Computed values

ordered Sn0.25Ge0.125Si0.625 (P-42m) by r²SCAN → bulk elastic modulus 75 GPa
zinc-blende indium bismuthide by DFT-LDA → bulk elastic modulus 40 GPa
O9 Ru2 Sn1 Sr3 (P4/mmm) by MACE-MPA-0 (machine-learned potential) → bulk elastic modulus 158 GPa
Cu2 Ni1 O3 (P42/mmc) by GGA-PBE → bulk elastic modulus 155 GPa
Nb (Im-3m) by CHGNet 0.3.0 (machine-learned potential) → bulk elastic modulus 132 GPa; vs experiment: bulk modulus = 168 GPa (bcc, 293 K, adiabatic)
Fe2 Mn1 Si1 (Fm-3m) by GGA-PBE (remark: not the ground state) → bulk elastic modulus 239 GPa
C2 Ta1 Zr1 (P4/mmm) by SevenNet-0 (machine-learned potential) → bulk elastic modulus 300 GPa
Co1 Fe9 Pt2 (P4/mmm) by PET-OMat-S (machine-learned potential) → bulk elastic modulus 166 GPa